Formula  Symmetry  Theory  Result
Zr2WB6  P6/mmm  r2SCAN  interband ε2 (3 eV) 13; interband ε2 (5 eV) 10
C4H6Cl2CuN2O2  Pc  r2SCAN+rVV10  electrons per atom (filled shells, N 2p) 3.4; band centre from the valence band top (filled shells, N 2p) -5.74 eV; electrons per atom (filled shells, H 1s) 0.5; band centre from the valence band top (filled shells, H 1s) -6.94 eV; electrons per atom (filled shells, Cl 3p) 5.6; band centre from the valence band top (filled shells, Cl 3p) -1.76 eV
YGeBi  Cmcm  r2SCAN+rVV10  calculated band gap with spin-orbit coupling 0.00 eV
HfTiMnFe  F-43m  r2SCAN  colour CIELAB (L*) 73; colour CIELAB (a*) -3; colour CIELAB (b*) 3; colour CIELAB (C*) 4
AgMo2O2(PO4)(P2O7)  P21/c  r2SCAN+U  elastic constant (C46) 1.8 GPa
Li2SrNpBr8  P-1  r2SCAN+rVV10  electron effective mass 16.00 electron masses
CrPSe3S  C2/m  r2SCAN+rVV10  gap slope with pressure -47.2 meV/GPa; calculated gap slope with log volume 1.08 eV; calculated least direct gap slope with log volume 1.08 eV; log moment slope with log volume 0.13; hydrostatic bulk modulus 22.8 GPa
CuCr4Se8  F-43m  HSE06  calculated band gap 0.00 eV